formula; case; functional; remark; nuclear quadrupole coupling constant C_Q of ¹⁷O [MHz]
amorphous InGaZnO4; "O atom (bonded to 1 In, 1 Ga and 1 Zn; 3.10 Å from the defect) at an O vacancy holding one H (charge +1; as H on metal; the missing O was bonded to 1 Ga and 2 Zn; nearest metals Zn at 1.8 Å, Zn at 2.6 Å, Ga at 3.5 Å, Zn at 3.6 Å and Zn at 3.6 Å)"; HSE06 on r2SCAN geometries; "such values missed their lab check; a learned potential made the glass; includes a lasting rearrangement of the glass"; 4.94